First-principles data

WC gives ZnPbS$_2$ (P4/mmm) (remark: doubtful: it includes the strain energy of another functional's geometry) an enthalpy of mixing ΔH$_{mix}$ from the Fm$\bar{3}$m end members PbS and ZnS of 205.3 meV atom⁻¹. PET-MAD-S 1.6 (machine-learned potential) gives LaPtPdIn (P$\bar{6}$m2) a G$_{Hill}$ of 31.69 GPa, a Hill Young's modulus E$_H$ of 84.63 GPa, a C$_{11}$ of 143.1 GPa, a C$_{12}$ of 77.23 GPa, a C$_{13}$ of 58.32 GPa and a C$_{33}$ of 109.9 GPa. optB86b-vdW gives substitutional palladium on the copper site (site 3 of 3) in TiCu$_3$Zn$_4$ (P4/mmm) (on 1 of 12 sublattice sites) a density of states N(E) averaged over approximately E$_F$ ± 0.4 eV of 0.524 states/eV per atom. DFT (r2SCAN) gives a (001)-oriented surface of LaNiGe$_2$ (Cmcm) (4.2 Å thin film) a density of states N(E) averaged over approximately E$_F$ ± 0.2 eV of 0.733 states/eV per atom. DFT (PBEsol) gives a (010)-oriented surface of Mg$_2$RhNiSb$_2$ (Ibam) (18.6 Å thin film) a density of states N(E) averaged over approximately E$_F$ ± 0.2 eV of 0.629 states/eV per atom. hybrid DFT (HSE06) gives a neutral hydrogen interstitial in anti-K2NiF4-type K$_4$OBr$_2$ (supercell size: 35 atoms) a computed ε(lowest unoccupied) − ε(highest occupied) of 0.000 eV. DFT (PBEsol) gives substitutional cadmium on the manganese site (next to 4 Co and 4 Mn) in Mn$_2$CoAl (F$\bar{4}$3m) (on 1 of 16 sublattice sites) (remark: doubtful) a substitution energy E$_{sub}$ of 2.2 eV. DFT (PBEsol) predicts that a substitutional vanadium impurity (site 1 of 4) in Mn (I$\bar{4}$3m) (on 1 of 29 sublattice sites) has a spin polarisation in the vicinity of the Fermi level of 1.15 %. r²SCAN+D3(BJ)-ATM predicts that a neutral As vacancy (site 3 of 6) in In5GaAs6 (P3m1) (36-atom cell, from the pure elements) has a formation energy of 2.8 eV. B3PW91 predicts that substitutional titanium on the bismuth site in BiCrS$_3$ (P$\bar{1}$) (on 1 of 6 sublattice sites) (remark: doubtful: the run may have ended in a false, metastable or unconverged electronic or spin state) has a computed largest spacing between adjacent energy levels near the Fermi level of 0.580 eV and a computed ε(lowest unoccupied) − ε(highest occupied) of 0.000 eV. hybrid DFT (HSE06) gives Ga substituting for Sn (site 1 of 3) in Sn3PtS4Se4 (P3m1) (1 in 9) a computed ε(lowest unoccupied) − ε(highest occupied) of 0.000 eV. DFT (PBEsol) gives substitutional lead on the indium site in In$_2$GaAl$_4$P$_7$ (Imm2) (on 1 of 4 sublattice sites) (remark: doubtful) a net μ$_{spin}$ per cell of 0.329 Bohr magnetons and a maximum local spin moment of 0.039 Bohr magnetons.